crystal & case & functional & remark & soft-mode frequency along the a axis [cm⁻¹] & ω$_{soft}$ (E ∥ b) [cm⁻¹] & frequency of the soft mode polarized along c [cm⁻¹] & relative contribution of the soft mode to the lattice dielectric constant along a & b-axis soft-mode contribution normalized to the b-axis ionic dielectric constant & proportion of the ionic dielectric response along c arising from the soft phonon \\
\hline
perovskite SrZrO$_{3}$/BaZrO$_{3}$ (111) superlattice & 1 and 1 cation planes in turn, stress-free, space group Pmn21, pseudocubic axes a ≤ b ≤ c & r2SCAN+rVV10 & this method missed its lab check; the cell is polar, so this may be a frozen ferroelectric's response & 114 & 77 & 77 & 0.19 & 0.10 & 0.10 \\
layered perovskite Sr$_{5}$Ti$_{4}$O$_{13}$ (Ruddlesden-Popper type) with Sn occupying 2 of the Ti sites in every 2 formula units & lowest arrangement found, stress-free, space group Aea2, the ideal Ruddlesden-Popper cell's axes a ≤ b & r2SCAN+rVV10 & this method missed its lab check; functionals disagree on whether it's polar; its symmetry isn't settled & 15 & 15 & 181 & 0.52 & 0.52 & 0.11 \\